Computed values

| crystal | space group | method | calculated band-gap energy [eV] |
|---|---|---|---|
| Ge1 Si4 Sn1 | Imm2, No. 44 | HSE06@PBE | 0.84 |